Simulation summary

hybrid DFT (HSE06) gives In2Pd4SnSbBi2 (No. 8) a density of states N(E) averaged over approximately EF ± 0.4 eV of 0.323 states/eV per atom and a mixing enthalpy with respect to C2/m InPd2SnBi and C2/m InPd2SbBi of 0.629 meV/atom.